[transition-state theory on rev-vdW-DF2//r2SCAN+rVV10] a-HfO2 with an OH site density of 6.7 sites/nm², reaction [C4H4N]* + Hf(NMe2)4 → NMe2* + [C4H4N]Hf(NMe2)3 (Hf(NMe2)4 = tetrakis(dimethylamido)hafnium) at a full inhibitor layer of pyrrole (bound by pyrrole + OH* → C4H4N* + H2O; 3.3 per nm²), less one molecule per cell,, surface cell area 1.19 nm², p = 10 Pa (remark: not checked against measurements; from a constrained structure, not a true saddle; one patch of a glass that a learned potential made; the products lie above the transition state; with estimated vibrations): log10 of the net rate per site in s⁻¹, ignoring competing reactions (150 °C) = -4.3, log10 of the net rate per site in s⁻¹, ignoring competing reactions (250 °C) = -4.7, log10 of the net rate per site in s⁻¹, ignoring competing reactions (350 °C) = -5.0
[r2SCAN+rVV10] bare W(110) surface, reaction C6H6N* + NH3 → aniline + NH2* at a full inhibitor layer of aniline (bound by aniline → C6H6N* + ½ H2; 2.7 per nm²), surface cell area 1.48 nm² (remark: this method missed its lab check on layers' densities and losses; includes a rearrangement of the surface): activation barrier (from the adsorbed state) = 0.72 eV
[transition-state theory on r2SCAN+rVV10] bare TiN(100), reaction [C6H6N]* + WOCl4 → Cl* + [C6H6N]WOCl3 at a full inhibitor layer of aniline (bound by aniline → C6H6N* + ½ H2; 4.5 per nm²), 1.78 nm² cell, gas at 10 Pa (remark: not checked against measurements; from a constrained structure, not a true saddle; the adsorbed precursor is ionized, so this holds only at about one per cell; the top may be a constrained point on the way into the layer; with estimated vibrations): Arrhenius activation energy of the reaction from the adsorbed state (400 °C) = 1.51 eV, log10 of the prefactor of the reaction from the adsorbed state in s⁻¹ (400 °C) = 11.2, log10 of the rate constant of the reaction from the adsorbed state in s⁻¹ (400 °C) = -0.1
[optB88-vdW//r2SCAN+rVV10] amorphous SiO2 with a methylated surface, used as a model of SiOCH, having 2.8 Si-CH3 and 1.4 OH per square nanometer, reaction C2H3O2* + HCl → AcOH + Cl* at a full inhibitor layer of acetic acid (bound by AcOH + OH* → C2H3O2* + H2O; 0.7 per nm²), surface cell area 1.45 nm² (remark: r2SCAN+rVV10 missed its lab check on layers' densities and losses; one patch of a glass that a learned potential made; the slab may have a lower form): reaction energy (from the separated reactants to the adsorbed products) = -0.42 eV, reaction energy (from the separated reactants to the separated products) = 0.11 eV, desorption energy of the gaseous product = 0.53 eV
[r2SCAN+rVV10] bare Ru(0001) surface, reaction Ir(acac)3 → Ir(acac)2* + acac* (Ir(acac)3 = tris(acetylacetonato)iridium), surface cell area 1.57 nm² (remark: not checked against measurements): reaction energy (from the separated reactants to the adsorbed products, with the surface annealed) = -4.25 eV
[transition-state theory on r2SCAN+rVV10] bare Cu(100) surface, reaction Ru(EtCp)2 → C14H17Ru* + H* (by C-H scission; Ru(EtCp)2 = bis(ethylcyclopentadienyl)ruthenium) at a full inhibitor layer of (dimethylamino)trimethylsilane (bound by SiMe3(NMe2) → SiC5H14N* + ½ H2; 2.0 per nm²), surface cell area 1.01 nm², p = 10 Pa (remark: not checked against measurements; with estimated vibrations): log10 of the reverse rate constant in s⁻¹ (250 °C) = 7.4, log10 of the reaction probability per collision (250 °C) = -14.8